Crystal, Space group, Case, Functional, Result
Ti2W10Al3Cu, #42, under biaxial strain of +3% in the (001) plane, HISS, mean density of states in a window of roughly ±0.4 eV centred on EF 0.550 states/eV per atom
Hf2ZrSnTe6S2, #10, keeping the Hf2TiSnTe6S2 lattice, rev-vdW-DF2, mean density of states in a window of roughly ±0.4 eV centred on EF 0.344 states/eV per atom
IrWO4, #109, -, M11-L, mean density of states in a window of roughly ±0.4 eV centred on EF 0.533 states/eV per atom
HfTaTeSSe2, Pm, -1.2% biaxial strain in the (001) plane, rVV10, mean density of states in a window of roughly ±0.4 eV centred on EF 0.457 states/eV per atom; strain-induced change in total energy 2.942 meV atom⁻¹; half-trace of the in-plane stress tensor (compression negative) -1.650 GPa
V2Ni12Si7, #147, -, PBEsol, mean density of states in a window of roughly ±0.4 eV centred on EF 0.604 states/eV per atom; spin polarization ratio near the Fermi energy 12.28 %; max. atomic spin moment ms 1.600 μ_B
La4Cu4As3P, Imm2, -, LAK, mean density of states in a window of roughly ±0.4 eV centred on EF 0.579 states/eV per atom
VSn2PtS8, #10, "-3.6% strain along [100], no Poisson relaxation", OFR2, mean density of states in a window of roughly ±0.4 eV centred on EF 0.293 states/eV per atom; spin polarization ratio near the Fermi energy 55.46 %; max. atomic spin moment ms 1.159 μ_B
TiSn3S4Te4, C2, +1.5% biaxial strain in the (100) plane, WC, mean density of states in a window of roughly ±0.4 eV centred on EF 0.427 states/eV per atom